First-principles data

crystal  case  theory  remark  log10 γ (reaction probability per gas-phase collision with the surface, no blocking by the layer, 300 °C)
CH3OH* → CH2OH* + H* step on the (0001) facet of Ru precovered with 1.3 hfac per nm²  1.59 nm² cell, hfac: hexafluoroacetylacetonate  harmonic transition-state theory on RPBE//rev-vdW-DF2  any barrier to entering the layer is left out  -9.9
dissociation step *Al(CH3)3 → *Al(CH3)2 + *CH3 on Cl/Rh(211) with 5.6 Cl atoms per nm² already on the surface  1.07 nm² cell  harmonic transition-state theory on optB88-vdW//rev-vdW-DF2  the same calculation in rev-vdW-DF2 missed its lab check on clean surfaces' barriers; the saddle has no imaginary mode on a rigid slab; the layer rearranges into a higher form than its reference, and a lower one may exist; may be too fast, as any rise to the separated fragments isn't counted  0.0